DFT-PBEsol gives K2AuI5 in #12 a formation energy per atom of -0.95 eV atom⁻¹.
DFT-PBEsol predicts that Y2Sc2CSb2 in I4/mmm has a minimum optical phonon frequency ω_min at the Γ point (imaginary modes negative) of 83.27 1/cm.